Computed values

According to SevenNet-0 (machine-learned potential), Zr₆CrAs₂ (space group P6̄2m) has a heat of formation of -0.59 eV per atom.

At the HSE06 level, Ag₂MnCl₄ (space group I4̄) shows a reciprocal of the direction-averaged inverse hole effective mass of 1.217 m₀ and a highest spin moment of any atom of 4.537 Bohr magnetons.